| compound | space group | method | result |
|---|---|---|---|
| NbRbBr6 | F-43m | r2SCAN+rVV10 | mean Bader atomic volume of rubidium 28.4 Å^3; mean Bader atomic volume of niobium 12.0 Å^3; mean Bader atomic volume of bromine 37.2 Å^3 |
| BaZnIn2Sn | Imm2 | DFT (r2SCAN) | mean Bader atomic volume of barium 28.8 Å^3; mean Bader atomic volume of zinc 20.9 Å^3; mean Bader atomic volume of indium 28.8 Å^3; mean Bader atomic volume of tin 31.5 Å^3 |
| NaBeGaCl4 | P21/m | DFT (r2SCAN) | mean Bader atomic volume of sodium 9.7 Å^3; mean Bader atomic volume of beryllium 1.8 Å^3; mean Bader atomic volume of gallium 25.1 Å^3; mean Bader atomic volume of chlorine 32.2 Å^3 |
| Sb3SCl7 | Cm | r2SCAN+rVV10 | mean Bader atomic volume of antimony 22.0 Å^3; mean Bader atomic volume of sulfur 27.8 Å^3; mean Bader atomic volume of chlorine 32.5 Å^3 |